DFT results

| crystal | symmetry | method | polycrystalline transverse sound velocity [km s⁻¹] | Debye temperature derived from elastic moduli [K] |
|---|---|---|---|---|
| ordered Mg$_{0.5}$Cd$_{0.5}$Se$_{0.75}$Te$_{0.25}$ | C2 | DFT-r2SCAN | 1.861 | 202.6 |